Calculations on As on B's site next to As on B's site in cubic BAs (F-43m) (charge 0, atom: As with 5 As at 2.36 to 2.64 Å, part of the defect) with HSE06 ΔSCF on r2SCAN geometries (remark: such values missed their lab check; one k-point can split like atoms by about 0.3 eV) yield an As 3d core-level binding energy shift from the defect-free crystal of -0.42 eV.